Calculations on C15H11IO4 [P-1] with r2SCAN+rVV10 yield a distance between the nearest carbon and hydrogen atoms of 1.08 Å, a distance between the nearest carbon and oxygen atoms of 1.21 Å, a nearest-neighbour spacing d(C–C) of 1.37 Å and a distance between the nearest carbon and iodine atoms of 2.10 Å.
With DFT-r2SCAN, we obtain for orthorhombic SnIn₂La₈ [Immm] a distance between the nearest lanthanum and indium atoms of 3.38 Å, a nearest-neighbour spacing d(La–La) of 3.39 Å and a distance between the nearest lanthanum and tin atoms of 3.44 Å.
Calculations on orthorhombic MnCrV₆ [Amm2] with DFT-r2SCAN yield a nearest-neighbour spacing d(V–V) of 2.51 Å, a distance between the nearest vanadium and chromium atoms of 2.54 Å and a distance between the nearest vanadium and manganese atoms of 2.55 Å.
Calculations on monoclinic V₈Ni₂O₁₅ [C2/c] with r2SCAN+U yield a distance between the nearest vanadium and oxygen atoms of 1.86 Å and a distance between the nearest nickel and oxygen atoms of 2.01 Å.
Calculations on C9H7CrO3 [P-1] with r2SCAN+rVV10 yield a distance between the nearest hydrogen and carbon atoms of 1.08 Å, a distance between the nearest carbon and oxygen atoms of 1.16 Å, a nearest-neighbour spacing d(C–C) of 1.42 Å and a distance between the nearest chromium and carbon atoms of 1.81 Å.
With r2SCAN+rVV10, we obtain for monoclinic La₄GeSbSe₂ [P2/m] a distance between the nearest lanthanum and germanium atoms of 3.07 Å, a distance between the nearest lanthanum and selenium atoms of 3.09 Å and a distance between the nearest lanthanum and antimony atoms of 3.16 Å.
Calculations on orthorhombic Au₅Pt [Cmmm] with DFT-r2SCAN yield a distance between the nearest platinum and gold atoms of 2.85 Å and a nearest-neighbour spacing d(Au–Au) of 2.86 Å.
With r2SCAN+U+rVV10, we obtain for trigonal AcMnRbBr₆ [P-31c] a distance between the nearest manganese and bromine atoms of 2.71 Å, a distance between the nearest actinium and bromine atoms of 3.04 Å and a distance between the nearest rubidium and bromine atoms of 3.37 Å.
With DFT-r2SCAN, we obtain for CaY3Al8 [R3m] a nearest-neighbour spacing d(Al–Al) of 2.76 Å, a distance between the nearest yttrium and aluminum atoms of 3.24 Å and a distance between the nearest calcium and aluminum atoms of 3.27 Å.
Calculations on orthorhombic Pt₆NiNb [Fmmm] with DFT-r2SCAN yield a nearest-neighbour spacing d(Pt–Pt) of 2.70 Å, a distance between the nearest niobium and platinum atoms of 2.75 Å and a distance between the nearest nickel and platinum atoms of 2.75 Å.
With r2SCAN+U+rVV10, we obtain for beta-K2SO4-type rubidium tetrachlorocobaltate a distance between the nearest cobalt and chlorine atoms of 2.26 Å and a distance between the nearest rubidium and chlorine atoms of 3.26 Å.
With r2SCAN+rVV10, we obtain for orthorhombic C₂H₈N₆O₂ [Pna2₁] a distance between the nearest hydrogen and nitrogen atoms of 1.02 Å and a distance between the nearest carbon and oxygen atoms of 1.25 Å.